amorphous gallium-zinc oxide (1:1 Ga:Zn), Ga atom (bonded to 4 O at 1.84 to 1.89 Å), defect-free, quenched sample 5 | r2SCAN with semicore states (remark: such values missed their lab check; a learned potential made the glass) | gallium-71 quadrupolar coupling C_Q: 38.6 MHz
a-Ga2O3, Ga atom (bonded to 5 O; 3.73 Å from the defect) at an O vacancy holding one H (charge +1; as H on metal; the missing O was bonded to 3 Ga; nearest metals Ga at 1.7 Å, Ga at 1.9 Å, Ga at 2.3 Å, Ga at 3.0 Å and Ga at 3.7 Å) | LAK on r2SCAN geometries (remark: such values missed their lab check; a learned potential made the glass) | gallium-71 quadrupolar coupling C_Q: 18.0 MHz
amorphous Ga-Zn oxide (Ga:Zn = 2:1), Ga atom (bonded to 5 O; 3.51 Å from the defect) at an O vacancy holding two H (charge +2; as one H on metal and a hydroxyl; the missing O was bonded to 2 Ga and 2 Zn; nearest metals Ga at 1.9 Å, Zn at 1.9 Å, Ga at 2.4 Å, Zn at 2.5 Å and Zn at 3.3 Å) | LAK on r2SCAN geometries (remark: such values missed their lab check; a learned potential made the glass) | gallium-71 quadrupolar coupling C_Q: -10.1 MHz
amorphous indium-gallium oxide (1:5 In:Ga), Ga atom (neighbours O at 1.84, 1.93, 1.96 and 1.98 Å; H at 1.71 Å; nearest metal Ga at 2.66 Å; 1.71 Å from the defect) at interstitial H (charge -1; as H on metal; nearest metals Ga at 1.7 Å, Ga at 1.8 Å, Ga at 2.7 Å, Ga at 3.2 Å and Ga at 3.2 Å) | HSE06 on r2SCAN geometries (remark: such values missed their lab check; a learned potential made the glass; usually not the lowest form at this charge) | gallium-71 quadrupolar coupling C_Q: -26.0 MHz | η (EFG): 0.88
amorphous indium-gallium oxide (1:2 In:Ga), Ga atom (bonded to 4 O at 1.82 to 1.87 Å), defect-free, quenched sample 8 | r2SCAN with semicore states (remark: such values missed their lab check; a learned potential made the glass; the sign means little, as η is near 1) | gallium-71 quadrupolar coupling C_Q: -10.0 MHz
non-crystalline In–Ga–Zn oxide with [In]:[Ga]:[Zn] = 1:4:1, Ga atom (bonded to 4 O; 2.90 Å from the defect) at an O vacancy holding one H (charge -1; as H on metal; the missing O was bonded to 1 In, 1 Ga and 1 Zn; nearest metals Ga at 1.7 Å, In at 2.0 Å, Zn at 2.2 Å, Ga at 3.2 Å and Ga at 3.7 Å) | r2SCAN (remark: such values missed their lab check; a learned potential made the glass; metals trap two of the electrons, and in HSE06 such forms are almost never as stable as charge +1) | gallium-71 quadrupolar coupling C_Q: 16.8 MHz | η (EFG): 0.04
amorphous In-Ga-Zn oxide (In:Ga:Zn = 2:3:1), Ga atom (bonded to 4 O; 3.56 Å from the defect) at an O vacancy holding one H (charge +1; as H on metal; the missing O was bonded to 3 In; nearest metals In at 2.0 Å, In at 2.1 Å, In at 2.4 Å, Ga at 3.1 Å and Zn at 3.3 Å) | r2SCAN (remark: such values missed their lab check; a learned potential made the glass) | gallium-71 quadrupolar coupling C_Q: -17.3 MHz | η (EFG): 0.21
amorphous gallium-zinc oxide (5:1 Ga:Zn), Ga atom (bonded to 5 O; to 4 O without the defect; 2.29 Å from the defect) (the higher in coupling of 2 such) at interstitial H (charge -1; as a hydroxyl; nearest metals Ga at 2.3 Å, Ga at 2.3 Å, Zn at 3.0 Å, Ga at 3.0 Å and Ga at 3.1 Å) | HSE06 on r2SCAN geometries (remark: such values missed their lab check; a learned potential made the glass; the structure isn't a minimum in HSE06; metals trap two of the electrons) | gallium-71 quadrupolar coupling C_Q: 19.4 MHz
amorphous gallium-zinc oxide (1:2 Ga:Zn), Ga atom (bonded to 4 O; 2.28 Å from the defect) at interstitial H (charge +1; as a hydroxyl; nearest metals Ga at 2.3 Å, Zn at 2.4 Å, Ga at 2.4 Å, Ga at 2.6 Å and Zn at 2.7 Å) | LAK on r2SCAN geometries (remark: such values missed their lab check; a learned potential made the glass) | gallium-71 quadrupolar coupling C_Q: 7.4 MHz